## Si(111), with one H on each top Si atom, F atom (in C2H2F3O2; bonded to C; one of 3 alike) of reacted CF3COOH (turned into C2H2F3O2 (with H from the slab, on Si)), coverage 0.87 per nm²
HSE06 ΔSCF on r2SCAN+rVV10 geometries results
remark: other products may be lower
core-level F 1s binding energy (from the vacuum level of the adsorbate-free surface, calibrated to one measured line): 692.82 eV

## bare, unpassivated (10-10) GaN, F atom (in F5W; bonded to W; F-W 1.88 Å) of the adsorbed product of the step WF6 → WF5* + F*, surface coverage 1.01 nm⁻²
HSE06 ΔSCF on r2SCAN+rVV10 geometries results
remark: its lab check passed, but had no case like this; the product may have lower forms; less sure, as electrons probably drifted into a level that the hole pulls down
core-level F 1s binding energy (from the vacuum level of the adsorbate-free surface, calibrated to one measured line): 689.54 eV